Calculations on MoSnS2Te2 (space group C2) with HSE06 yield an average distance from the Mo site to its 2 nearest neighbors of 2.169 Å.